First-principles data

monoclinic Bi$_{2}$SSe$_{2}$ (C2/m, #12) / AM05 / reciprocal of the direction-averaged inverse hole effective mass 0.444 m_e